First-principles data

Task: estimate the r2SCAN+U result for MoFe2O6 (space group Aea2, #41).
Answer: net magnetization 0.00 μ_B/atom

Task: estimate the r2SCAN+rVV10 result for Ga2Se (space group Pc, #7).
Answer: formation energy per atom -0.39 eV per atom

Task: estimate the r2SCAN+rVV10 result for InAsSe3 (space group R-3, #148).
Answer: net magnetization 0.00 μ_B/atom

Task: estimate the r2SCAN+rVV10 result for SnSb2O7 (space group Cmmm, #65).
Answer: mass per unit volume 5.73 g/cm³, decomposition energy ΔEd (compound minus competing phases) 202 meV/atom and crystal binding energy relative to isolated atoms 4.33 eV per atom

Task: estimate the PBEsol+DMFT at 600 K with a fixed double counting result for W3TiN4 (space group Pm-3m, #221).
Answer: magnetic-ion contribution to the states at the poorer edge of the DMFT gap (0 if there is no gap or a wide band sets it) 0.00 %

Task: estimate the r2SCAN result for Co2Ni (space group Cmcm).
Answer: compression modulus 227 GPa

Q: What does r2SCAN give for antifluorite Be2Si?
A: The average volume per atom is 12.3 Å3/atom.

Q: What does r2SCAN give for Co3YB2 (space group P6/mmm, #191)?
A: The energy lowering from the most stable collinear to a spiral spin structure is 0.0 meV per magnetic atom, the twist rate of the spin spiral is 0 ° per nm and the deviation from collinearity of the nearest mutually rotated spins in the spin spiral is 0.00 deg.

Q: What does r2SCAN give for Cu5Co3Ca (space group P2/m, #10)?
A: The mass per unit volume is 7.32 g/cm³, the decomposition energy ΔEd (compound minus competing phases) is 57 meV/atom, the crystal binding energy relative to isolated atoms is 3.99 eV per atom and the DOS at EF is 0.57 per eV per atom.

Q: What does r2SCAN give for MnV6Ta3Si2 (space group P3m1, #156)?
A: The maximum atomic magnetic moment μ_max is 3.46 μ_B, the magnetisation μ0M is 0.00 T, the magnitude of the spin polarisation P at the Fermi energy is 0.00 % and the energy advantage of parallel spin alignment over the best alternative arrangement is -36 meV per magnetic atom.

Task: estimate the r2SCAN+U result for W2O5 (space group P-3m1, #164).
Answer: average volume per atom 20.7 Å3/atom

Task: estimate the DD-RSH-CAM with spin-orbit coupling result for Ba4Sb2S (space group I-42d, #122).
Answer: offset of the lowest direct gap above the band gap calculated with DD-RSH-CAM 0.00 eV

Q: What does r2SCAN give for Cr3V33B16As6 (space group C2, #5)?
A: The net magnetization is 0.00 μ_B/atom.

Q: What does r2SCAN give for AlRu2Mn2 (space group I4/mmm, #139)?
A: The average volume per atom is 13.6 Å3/atom.

Task: estimate the r2SCAN+U result for VMnO4 (space group Cm, #8).
Answer: compression modulus 102 GPa

Task: estimate the r2SCAN result for Al2Ge3N4 (space group Pca21, #29).
Answer: formation energy per atom -0.70 eV per atom

Q: What does r2SCAN give for Al2RhNi (space group P4/mmm, #123)?
A: The average volume per atom is 12.5 Å3/atom.

Q: What does r2SCAN give for Ga7B3 (space group Fm-3, #202)?
A: The average volume per atom is 15.6 Å3/atom.

Task: estimate the r2SCAN result for Cu2Ti4Ba (space group P42/mnm, #136).
Answer: maximum atomic magnetic moment μ_max 0.67 μ_B, magnetisation μ0M 0.00 T, magnitude of the spin polarisation P at the Fermi energy 0.00 % and energy advantage of parallel spin alignment over the best alternative arrangement -26 meV per magnetic atom

Task: estimate the rev-vdW-DF2 result for Ga2Sb2S (space group P-6m2).
Answer: average volume per atom 30.6 Å3/atom

Q: What does r2SCAN give for Zn2MnAs2 (space group R-3m, #166)?
A: The maximum atomic magnetic moment μ_max is 4.30 μ_B, the magnetisation μ0M is 0.00 T, the magnitude of the spin polarisation P at the Fermi energy is 0.00 % and the energy advantage of parallel spin alignment over the best alternative arrangement is -43 meV per magnetic atom.

Q: What does r2SCAN give for Nb7Hf5TeS5 (space group P4mm, #99)?
A: The formation energy per atom is -0.95 eV per atom.

Task: estimate the r2SCAN+rVV10 result for AlCdGeAs3 (space group C2, #5).
Answer: calculated minimum direct band gap 0.54 eV

Q: What does r2SCAN+rVV10 give for Au4S (space group P-43m, #215) (non-spin-polarized)?
A: The mass per unit volume is 13.78 g/cm³ and the crystal binding energy relative to isolated atoms is 3.62 eV per atom.